{"formula": "Pd2BiTe", "sg": "P-6m2", "xc": "PBEsol", "remark": "without LO-TO splitting", "highest zone-center phonon frequency [cm⁻¹]": 186}
{"formula": "cubic Mn4C", "sg": "Pm-3m, no. 221", "xc": "PBEsol", "remark": "doubtful; without LO-TO splitting", "highest zone-center phonon frequency [cm⁻¹]": 792}
{"formula": "tetragonal LiBGeO4", "sg": "I-4, no. 82", "case": "(110) biaxial strain, ε = +1%", "xc": "PBEsol", "remark": "without LO-TO splitting", "highest zone-center phonon frequency [cm⁻¹]": 917}
{"formula": "tetragonal Hg3CoTi4", "sg": "P4/mmm, no. 123", "xc": "PET-OMat-S (machine-learned potential)", "remark": "doubtful: it relaxed to a cell whose proportions differ from the given one's by over 8%; without LO-TO splitting", "highest zone-center phonon frequency [cm⁻¹]": 236}